{"formula": "AgAuSn3", "sg": "C2/c, monoclinic", "xc": "r2SCAN", "mean Bader charge (Ag) [e]": -0.23, "mean Bader charge (Au) [e]": -0.87, "mean Bader charge (Sn) [e]": 0.37}
{"formula": "Gd2OSeF2", "sg": "P63/m", "xc": "r2SCAN", "mean Bader charge (Gd) [e]": 2.15, "mean Bader charge (O) [e]": -1.36, "mean Bader charge (Se) [e]": -1.30, "mean Bader charge (F) [e]": -0.81}
{"formula": "FeScF6", "sg": "Fm-3m, cubic", "xc": "r²SCAN+U", "mean Bader charge (Fe) [e]": 2.20, "mean Bader charge (Sc) [e]": 2.29, "mean Bader charge (F) [e]": -0.75}
{"formula": "Li4Ni3SnO8", "sg": "C2/m, monoclinic", "xc": "r²SCAN+U", "mean Bader charge (Li) [e]": 0.91, "mean Bader charge (Ni) [e]": 1.37, "mean Bader charge (Sn) [e]": 2.50, "mean Bader charge (O) [e]": -1.28}
{"formula": "MgHf4InC2", "sg": "P-6m2, hexagonal", "xc": "r2SCAN", "mean Bader charge (Mg) [e]": 1.12, "mean Bader charge (Hf) [e]": 1.11, "mean Bader charge (In) [e]": -0.92, "mean Bader charge (C) [e]": -2.32}
{"formula": "Mg2CoAuN", "sg": "P4/mmm, tetragonal", "xc": "r2SCAN", "mean Bader charge (Mg) [e]": 1.67, "mean Bader charge (Co) [e]": 0.37, "mean Bader charge (Au) [e]": -1.82, "mean Bader charge (N) [e]": -1.89}
{"formula": "melilite-type Dy2Be2GeO7", "xc": "r2SCAN", "mean Bader charge (Dy) [e]": 2.25, "mean Bader charge (Be) [e]": 1.75, "mean Bader charge (Ge) [e]": 2.49, "mean Bader charge (O) [e]": -1.50}
{"formula": "TaNbB3", "sg": "Cmcm, orthorhombic", "xc": "r2SCAN", "mean Bader charge (Ta) [e]": 1.16, "mean Bader charge (Nb) [e]": 1.43, "mean Bader charge (B) [e]": -0.86}
{"formula": "BaRh2P4", "sg": "I4/mmm, tetragonal", "xc": "r2SCAN", "mean Bader charge (Ba) [e]": 1.36, "mean Bader charge (Rh) [e]": -0.26, "mean Bader charge (P) [e]": -0.21}
{"formula": "Pu2Ir3Al", "sg": "R-3m, rhombohedral", "xc": "r2SCAN", "mean Bader charge (Pu) [e]": 1.28, "mean Bader charge (Ir) [e]": -1.52, "mean Bader charge (Al) [e]": 2.00}
{"formula": "Nb2VIn", "sg": "P4/mmm", "xc": "r2SCAN", "mean Bader charge (Nb) [e]": 0.16, "mean Bader charge (V) [e]": 0.29, "mean Bader charge (In) [e]": -0.61}
{"formula": "TbPtGe2", "sg": "Immm, orthorhombic", "xc": "r2SCAN", "mean Bader charge (Tb) [e]": 1.64, "mean Bader charge (Pt) [e]": -1.35, "mean Bader charge (Ge) [e]": -0.15}
{"formula": "KCrCl2F", "sg": "P4/mmm", "xc": "r²SCAN+U", "mean Bader charge (K) [e]": 0.87, "mean Bader charge (Cr) [e]": 1.52, "mean Bader charge (Cl) [e]": -0.79, "mean Bader charge (F) [e]": -0.80}
{"formula": "Hg2F5", "sg": "P-1, triclinic", "xc": "r2SCAN", "mean Bader charge (Hg) [e]": 1.52, "mean Bader charge (F) [e]": -0.61}
{"formula": "AgScTe2", "sg": "R-3m, rhombohedral", "xc": "r²SCAN+rVV10", "mean Bader charge (Ag) [e]": 0.32, "mean Bader charge (Sc) [e]": 1.69, "mean Bader charge (Te) [e]": -1.00}
{"formula": "V2Ru3Ir3", "sg": "P-6m2, hexagonal", "xc": "r2SCAN", "mean Bader charge (V) [e]": 1.27, "mean Bader charge (Ru) [e]": -0.20, "mean Bader charge (Ir) [e]": -0.65}
{"formula": "Heusler Ir2MnGa", "xc": "r2SCAN", "mean Bader charge (Ir) [e]": -0.90, "mean Bader charge (Mn) [e]": 0.99, "mean Bader charge (Ga) [e]": 0.81}
{"formula": "Mg2ZrIn4", "sg": "I4/mmm", "xc": "r2SCAN", "mean Bader charge (Mg) [e]": 1.45, "mean Bader charge (Zr) [e]": 0.87, "mean Bader charge (In) [e]": -0.94}
{"formula": "Cu2Mn3O8", "sg": "C2/m, monoclinic", "xc": "r²SCAN+U", "mean Bader charge (Cu) [e]": 1.27, "mean Bader charge (Mn) [e]": 1.98, "mean Bader charge (O) [e]": -1.06}
{"formula": "YPdSn", "sg": "P-62m", "xc": "r2SCAN", "mean Bader charge (Y) [e]": 1.69, "mean Bader charge (Pd) [e]": -1.36, "mean Bader charge (Sn) [e]": -0.33}
{"formula": "FeNiGe", "sg": "P21/m, monoclinic", "xc": "r2SCAN", "mean Bader charge (Fe) [e]": 0.24, "mean Bader charge (Ni) [e]": -0.17, "mean Bader charge (Ge) [e]": -0.07}
{"formula": "CuBeCr4S8", "sg": "F-43m, cubic", "xc": "r2SCAN", "mean Bader charge (Cu) [e]": 0.63, "mean Bader charge (Be) [e]": 1.67, "mean Bader charge (Cr) [e]": 1.41, "mean Bader charge (S) [e]": -0.99}
{"formula": "Hf2TiNiRh2Al3", "sg": "Amm2, orthorhombic", "xc": "r2SCAN", "mean Bader charge (Hf) [e]": 1.55, "mean Bader charge (Ti) [e]": 1.42, "mean Bader charge (Ni) [e]": -3.04, "mean Bader charge (Rh) [e]": -2.54, "mean Bader charge (Al) [e]": 1.20}
{"formula": "ZnCr2Te4", "sg": "Fd-3m, cubic", "xc": "r²SCAN+rVV10", "mean Bader charge (Zn) [e]": 0.59, "mean Bader charge (Cr) [e]": 1.04, "mean Bader charge (Te) [e]": -0.67}